Simulation summary

Calculations on FeCoP [#131] with r2SCAN yield a magnetic moment per atom of 0.00 μB/atom.
Calculations on CdAs2 [Pna21] with HSE06 yield a calculated energy band gap of 1.65 eV. Experimentally, CdAs2 (I4122) has a band gap of 1.0 eV (298 K).